Calculated properties

Crystal, Symmetry, Case, Functional, Remark, Result
trigonal Lu3C2, P-3m1, -, OFR2, -, volume 18.3 Å³/atom
trigonal Pt2WS4Se2, P3m1, -, LDA (VWN), -, calculated band gap E_g 0.00 eV
trigonal SnS2O6, P-3m1, -, r²SCAN+D3(BJ), -, volume 14.3 Å³/atom
tetragonal Ni9Fe2Ge, P4/mmm, -, MACE-MPA-0 (machine-learned potential), -, stiffness matrix element C44 121.7 GPa; VRH Poisson's ratio 0.301; longitudinal acoustic velocity (polycrystalline average) 6.105 km s⁻¹; v_t (polycrystal) 3.259 km s⁻¹; elastic Debye temperature θ_D 483.7 K
LaPdPb, P-6m2, on the lattice of LaPdGa, r2SCAN, -, ⟨d_NN⟩ 2.807 Å; mean distance d_avg of the 3 nearest atoms from the Pb site 2.579 Å
tetragonal MnNi3Lu2Ge4, P-4m2, -, PBEsol, doubtful, total magnetic moment per atom 0.17 μB per atom
orthorhombic silver(III) oxide (Ag2O3), Fdd2, (100)-plane biaxial strain: +2%, PBEsol, -, conduction-band effective mass 0.90 m_e
Ti8Ir3Ag, P4/mmm, -, PBEsol, -, heat of formation -0.56 eV per atom